Simulation summary

Crystal	Symmetry	System	Functional	Result
Zn7Se2Te5	R3m	-2.4% biaxial strain in the (0001) plane, other dimensions held	DFT-PBE	⟨dNN⟩ 2.552 Å; shortest center-to-vertex distance in the Zn coordination polyhedron 2.460 Å; maximum distance from Zn to its first-shell neighbors 2.650 Å
W2MoS5Se	-	sheet	DFT-PBE	calculated min. direct gap 1.700 eV